First-principles data

When Li₂Nb₈Rh₇Pt₂ (space group R3̄m, rhombohedral) is calculated with r²SCAN+rVV10 (remark: the magnetic order is undecided), the largest atomic moment is 0.17 μB, the magnetisation is 0.01 T, the size of the spin polarisation at Fermi level is 2 % and the lead of parallel spins over the best other order is 0.0 meV per magnetic atom.